At the r2SCAN+rVV10 level, the (001) surface of Ca10Bi4O3 (I4/mmm) (ending in Ca2O over CaBi and, on the other side, ending in CaBi over O) shows a mean surface energy γ of 0.31 J/m² and a mean tensile surface stress τ (in-plane average) of 1.7 N/m.

At the r2SCAN level, the (0001) Mg3Rh4Sb surface (R-3m) (Mg-terminated, with Rh beneath) shows an E_vac − E_F of 3.59 eV.